First-principles data

r2SCAN meta-GGA gives Hg3ZnS4 (space group I-42m) an atomic volume of 24.2 Å^3/atom.